First-principles data

a-Si$_3$N$_4$ slab terminated by NH$_2$ (4.3 nm⁻²) and NH (4.3 nm⁻²), reaction N-H* + SiH(NMe2)3 → N-Si(NMe2)3* + H2 (SiH(NMe2)3 = tris(dimethylamino)silane), 10 Pa gas pressure, 1.16 nm² cell
functional: transition-state theory on HSE06-D3(BJ)//r2SCAN+rVV10
remark: r2SCAN+rVV10 missed its lab check on sticking probabilities; its edge-sharing tetrahedra may be unusually reactive; one patch of a glass that a learned potential made; the adsorbed and transition states count from slightly different forms of the surface; the slab has a lower form; with estimated vibrations
log10 of the net rate per site in s⁻¹, ignoring competing reactions (150 °C): -13.8
log10 of the net rate per site in s⁻¹, ignoring competing reactions (250 °C): -11.7
log10 of the net rate per site in s⁻¹, ignoring competing reactions (350 °C): -10.2
log10 of the net rate per site in s⁻¹, ignoring competing reactions (450 °C): -9.1

amorphous Al$_2$O$_3$ surface with an OH density of 7.2 nm⁻², reaction [C2H2N3]H* + MoCl5 → [C2H2N3]MoCl4* + HCl at a full inhibitor layer of 1,2,4-triazole (bound by triazole + OH* → C2H2N3* + H2O; 2.7 per nm²), less one molecule per cell,, 10 Pa gas pressure, 1.11 nm² cell
functional: transition-state theory on optB88-vdW//r2SCAN+rVV10
remark: not checked against measurements; an unconfirmed saddle; one patch of a glass that a learned potential made; the slab has a lower form; with estimated vibrations
log10 of the net rate per site in s⁻¹, ignoring competing reactions (250 °C): -15.8
log10 of the net rate per site in s⁻¹, ignoring competing reactions (400 °C): -9.9
log10 of the net rate per site in s⁻¹, ignoring competing reactions (550 °C): -8.2

clean (111) surface of copper, reaction Hf(NMe2)4 → C8H23HfN4* + H* (by C-H scission; Hf(NMe2)4 = tetrakis(dimethylamido)hafnium) at a full inhibitor layer of CF3COOH (bound by CF3COOH → C2O2F3* + ½ H2; 6.1 per nm²), less one molecule per cell,, 10 Pa gas pressure, 1.48 nm² cell
functional: transition-state theory on r2SCAN+rVV10
remark: not checked against measurements; assumes that the H is carried off; with estimated vibrations
log10 of the net rate per site in s⁻¹, ignoring competing reactions (150 °C): 1.4
log10 of the net rate per site in s⁻¹, ignoring competing reactions (250 °C): 0.1
log10 of the net rate per site in s⁻¹, ignoring competing reactions (350 °C): -0.7

amorphous SiO$_2$ surface with an OH density of 4.1 nm⁻², reaction O-H* + Ru(EtCp)2 → O-Ru(EtCp)* + EtCpH (Ru(EtCp)2 = bis(ethylcyclopentadienyl)ruthenium) at a full inhibitor layer of (dimethylamino)trimethylsilane (bound by SiMe3(NMe2) + H* → SiC3H9* + C2H7N; 2.8 per nm²), less one molecule per cell,, 10 Pa gas pressure, 1.45 nm² cell
functional: transition-state theory on r2SCAN+rVV10
remark: not checked against measurements; one patch of a glass that a learned potential made; the slab has a lower form; with estimated vibrations
log10 of the net rate per site in s⁻¹, ignoring competing reactions (150 °C): -24.4
log10 of the net rate per site in s⁻¹, ignoring competing reactions (250 °C): -20.3
log10 of the net rate per site in s⁻¹, ignoring competing reactions (350 °C): -17.6

pristine (100) surface of TiN, reaction Ru(dmbd)(CO)3 → Ru(dmbd)(CO)2* + CO* (Ru(dmbd)(CO)3 = tricarbonyl(2,3-dimethylbutadiene)ruthenium) at a full inhibitor layer of butanethiol (bound by BuSH → C4H9S* + ½ H2; 5.6 per nm²), 10 Pa gas pressure, 1.78 nm² cell
functional: transition-state theory on r2SCAN+rVV10
remark: not checked against measurements; from a constrained structure, not a true saddle; its electronic state is in doubt; the final products' energy is unknown; the inhibitors move aside, over an unknown barrier; the reference layer relaxed to a lower form; with estimated vibrations
log10 of the net rate per site in s⁻¹, ignoring competing reactions (150 °C): -70.0
log10 of the net rate per site in s⁻¹, ignoring competing reactions (250 °C): -57.2
log10 of the net rate per site in s⁻¹, ignoring competing reactions (350 °C): -48.4

clean (110) surface of tungsten, reaction HfCl4 → HfCl3* + Cl* at a full inhibitor layer of (dimethylamino)dimethyl(octyl)silane (bound by SiMe2(nOct)(NMe2) → SiC11H26N* + CH3*; 1.3 per nm²), less one molecule per cell,, 10 Pa gas pressure, 1.48 nm² cell
functional: transition-state theory on r2SCAN+rVV10
remark: not checked against measurements; the product can fall back, so it assumes a further step that takes 1 s; with estimated vibrations
log10 of the net rate per site in s⁻¹, ignoring competing reactions (150 °C): 3.0
log10 of the net rate per site in s⁻¹, ignoring competing reactions (250 °C): 2.6
log10 of the net rate per site in s⁻¹, ignoring competing reactions (350 °C): 2.2

Cu$_2$O(100) surface bearing 5.6 bridging OH groups per nm², representing the native oxide of copper, reaction Ru(tmm)(CO)3 → Ru(tmm)(CO)2* + CO (Ru(tmm)(CO)3 = tricarbonyl(trimethylenemethane)ruthenium) at a full inhibitor layer of 3-hexyne (bound by hexyne + H* → C6H11*; 2.8 per nm²), less one molecule per cell,, 10 Pa gas pressure, 1.43 nm² cell
functional: transition-state theory on r2SCAN+rVV10
remark: not checked against measurements; with estimated vibrations
log10 of the net rate per site in s⁻¹, ignoring competing reactions (150 °C): -13.3
log10 of the net rate per site in s⁻¹, ignoring competing reactions (250 °C): -11.0
log10 of the net rate per site in s⁻¹, ignoring competing reactions (350 °C): -9.5

amorphous TiO2 with 4.1 OH per nm², carrying the product of O-H* + MoOF4 → O-MoOF3* + HF, reaction MoOF3* + H2 → MoHF3(OH)*, 1.46 nm² cell, gas at 10 Pa
functional: transition-state theory on rev-vdW-DF2//r2SCAN+rVV10
remark: not checked against measurements; one patch of a glass that a learned potential made; the product can fall back, so it assumes a further step that takes 1 s; the reference surface relaxed to a lower form; with estimated vibrations
log10 of the net rate per site in s⁻¹, ignoring competing reactions (150 °C): -23.2
log10 of the net rate per site in s⁻¹, ignoring competing reactions (250 °C): -21.0
log10 of the net rate per site in s⁻¹, ignoring competing reactions (350 °C): -19.5
log10 of the net rate per site in s⁻¹, ignoring competing reactions (450 °C): -18.4

hydroxylated m-ZrO$_2$(-111) surface (4.5 bridging OH/nm²), reaction Ru(PhEt)(Et-chd) → Ru(PhEt)* + Et-chd (Ru(PhEt)(Et-chd) = (1-ethyl-1,4-cyclohexadiene)(ethylbenzene)ruthenium), 10 Pa gas pressure, 1.33 nm² cell
functional: transition-state theory on optB88-vdW//r2SCAN+rVV10
remark: r2SCAN+rVV10 missed its lab check on sticking probabilities; a lower path may exist; a structure isn't fully relaxed; with estimated vibrations
log10 of the net rate per site in s⁻¹, ignoring competing reactions (150 °C): -14.1
log10 of the net rate per site in s⁻¹, ignoring competing reactions (250 °C): -11.7
log10 of the net rate per site in s⁻¹, ignoring competing reactions (350 °C): -10.0
log10 of the net rate per site in s⁻¹, ignoring competing reactions (450 °C): -8.8

clean (110) surface of molybdenum, reaction Hf(NMe2)4 → Hf(NMe2)3* + NMe2* (Hf(NMe2)4 = tetrakis(dimethylamido)hafnium) at a full inhibitor layer of pyridine (bound by pyridine → C5H4N* + ½ H2; 4.6 per nm²), less one molecule per cell,, 10 Pa gas pressure, 1.54 nm² cell
functional: transition-state theory on optB88-vdW//r2SCAN+rVV10
remark: not checked against measurements; with estimated vibrations
log10 of the net rate per site in s⁻¹, ignoring competing reactions (150 °C): -20.8
log10 of the net rate per site in s⁻¹, ignoring competing reactions (250 °C): -18.0
log10 of the net rate per site in s⁻¹, ignoring competing reactions (350 °C): -16.4

clean (111) surface of platinum, reaction HfCp2Me2 → Hf(C5H5)2Me* + Me* (HfCp2Me2 = bis(cyclopentadienyl)dimethylhafnium), 10 Pa gas pressure, 1.07 nm² cell
functional: transition-state theory on r2SCAN+rVV10
remark: this method missed its lab check on sticking probabilities; a lower path may exist; a lower, reacted state exists; its electronic state is in doubt; with estimated vibrations
log10 of the net rate per site in s⁻¹, ignoring competing reactions (150 °C): 4.1
log10 of the net rate per site in s⁻¹, ignoring competing reactions (250 °C): 4.1
log10 of the net rate per site in s⁻¹, ignoring competing reactions (350 °C): 4.1
log10 of the net rate per site in s⁻¹, ignoring competing reactions (450 °C): 4.0

bare amorphous HfO$_2$ substrate, reaction MoCl5 → MoCl4* + Cl* at a full inhibitor layer of aniline (bound by aniline → C6H6N* + H*; 1.7 per nm²), less one molecule per cell,, 10 Pa gas pressure, 1.19 nm² cell
functional: transition-state theory on rev-vdW-DF2//r2SCAN+rVV10
remark: not checked against measurements; its electronic state is in doubt; one patch of a glass that a learned potential made; the product can fall back, so it assumes a further step that takes 1 s; the reference layer relaxed to a lower form; with estimated vibrations
log10 of the net rate per site in s⁻¹, ignoring competing reactions (250 °C): 0.6
log10 of the net rate per site in s⁻¹, ignoring competing reactions (400 °C): 0.5
log10 of the net rate per site in s⁻¹, ignoring competing reactions (550 °C): 0.4

clean (0001) surface of ruthenium, reaction Hf(NEtMe)4 → Hf(NEtMe)3* + NEtMe* (Hf(NEtMe)4 = tetrakis(ethylmethylamido)hafnium) at a full inhibitor layer of aniline (bound by aniline → C6H6N* + ½ H2; 1.9 per nm²), 10 Pa gas pressure, 1.57 nm² cell
functional: transition-state theory on r2SCAN+rVV10
remark: not checked against measurements; the product can fall back, so it assumes a further step that takes 1 s; with estimated vibrations
log10 of the net rate per site in s⁻¹, ignoring competing reactions (150 °C): -10.8
log10 of the net rate per site in s⁻¹, ignoring competing reactions (250 °C): -10.1
log10 of the net rate per site in s⁻¹, ignoring competing reactions (350 °C): -10.1

Si(100)-(2×1) with two H per dimer, one on each dimer atom, reaction Mo(C6H6)2 → Mo(C6H6)* + C6H6, 10 Pa gas pressure, 1.18 nm² cell
functional: transition-state theory on rev-vdW-DF2//r2SCAN+rVV10
remark: this method missed its lab check on sticking probabilities; a lower path may exist; a structure isn't fully relaxed; other bonds change too; the saddle covers only part of the step
log10 of the net rate per site in s⁻¹, ignoring competing reactions (150 °C): -11.7
log10 of the net rate per site in s⁻¹, ignoring competing reactions (250 °C): -9.3
log10 of the net rate per site in s⁻¹, ignoring competing reactions (350 °C): -7.7
log10 of the net rate per site in s⁻¹, ignoring competing reactions (450 °C): -6.5

amorphous Ta$_2$O$_5$ surface with an OH density of 4.7 nm⁻², reaction Ru(tmm)(CO)3 → Ru(tmm)(CO)2* + CO (Ru(tmm)(CO)3 = tricarbonyl(trimethylenemethane)ruthenium) at a full inhibitor layer of bis(dimethylamino)dimethylsilane (bound by SiMe2(NMe2)2 + H* → SiC4H12N* + C2H7N; 3.1 per nm²), less one molecule per cell,, 10 Pa gas pressure, 1.27 nm² cell
functional: transition-state theory on optB88-vdW//r2SCAN+rVV10
remark: not checked against measurements; one patch of a glass that a learned potential made; other bonds change too; the slab has a lower form; with estimated vibrations
log10 of the net rate per site in s⁻¹, ignoring competing reactions (150 °C): -13.6
log10 of the net rate per site in s⁻¹, ignoring competing reactions (250 °C): -11.2
log10 of the net rate per site in s⁻¹, ignoring competing reactions (350 °C): -9.5

Si0.5Ge0.5(100)-(2×1), with one H on each dimer atom, reaction Si-H* + AsH3 → Si-AsH2* + H2, 1.22 nm² cell, gas at 10 Pa
functional: transition-state theory on rev-vdW-DF2//r2SCAN+rVV10
remark: this method missed its lab check on sticking probabilities; one random arrangement of the alloy; with estimated vibrations
log10 of the net rate per site in s⁻¹, ignoring competing reactions (150 °C): -18.3
log10 of the net rate per site in s⁻¹, ignoring competing reactions (250 °C): -14.5
log10 of the net rate per site in s⁻¹, ignoring competing reactions (350 °C): -11.9
log10 of the net rate per site in s⁻¹, ignoring competing reactions (450 °C): -9.9